2H-MoTe2 (P63/mmc) substitutionally doped with osmium to 5.4×10²⁰ cm⁻³ (4.17% of the molybdenum sites), bulk layered crystal, periodic array of neutral dopants, at the undoped r2SCAN+rVV10 lattice, site symmetry mm2, no spin-orbit coupling; HSE06 on r²SCAN+rVV10 geometries (remark: not checked against measurements); calculated mean height above the valence band edge of the impurity band in the forbidden gap: 0.30 eV; calculated offset from the valence band maximum to the bottom of the in-gap dopant band: 0.20 eV; calculated E_max(in-gap impurity band) − E_v: 0.38 eV; in-gap impurity band (IB) occupancy: 100 %; degree of localisation on Os of the impurity band in the gap: 12 %; contribution of the atoms neighboring Os to the in-gap impurity band: 8 %
SnO2 (P42/mnm) with Te on 4.17% of the Sn sites (1.1×10²¹ cm⁻³), periodic array of neutral dopants, at the undoped r2SCAN lattice, no spin-orbit coupling; r2SCAN meta-GGA (remark: not checked against measurements); calculated mean height above the valence band edge of the impurity band in the forbidden gap: 1.38 eV; calculated offset from the valence band maximum to the bottom of the in-gap dopant band: 0.96 eV; calculated E_max(in-gap impurity band) − E_v: 1.48 eV; in-gap impurity band (IB) occupancy: 100 %; degree of localisation on Te of the impurity band in the gap: 25 %; contribution of the atoms neighboring Te to the in-gap impurity band: 50 %
cubic SiC (3C, F-43m) doped with 7.6×10²⁰ cm⁻³ Mg (1.56% of the C sites), periodic array of neutral dopants, at the undoped r2SCAN lattice, site symmetry 3m, no spin-orbit coupling; r2SCAN meta-GGA (remark: not checked against measurements; another form is close in energy, and other methods may prefer it); calculated mean height above the valence band edge of the impurity band in the forbidden gap: 1.34 eV; calculated offset from the valence band maximum to the bottom of the in-gap dopant band: 1.09 eV; calculated E_max(in-gap impurity band) − E_v: 1.54 eV; in-gap impurity band (IB) occupancy: 100 %; degree of localisation on Mg of the impurity band in the gap: 4 %; contribution of the atoms neighboring Mg to the in-gap impurity band: 40 %
Si3Ge (space group P-4m2) in which O replaces 6.25% of the Ge atoms (7.5×10²⁰ cm⁻³), ordered alloy, periodic array of neutral dopants, at the undoped r2SCAN lattice, site symmetry mm2, no spin-orbit coupling; TASK on r²SCAN geometries (remark: not checked against measurements; the valence band edge is ill-defined); calculated mean height above the valence band edge of the impurity band in the forbidden gap: 0.60 eV; calculated offset from the valence band maximum to the bottom of the in-gap dopant band: 0.41 eV; calculated E_max(in-gap impurity band) − E_v: 0.92 eV; in-gap impurity band (IB) occupancy: 0.0 %; degree of localisation on O of the impurity band in the gap: 1 %; contribution of the atoms neighboring O to the in-gap impurity band: 44 %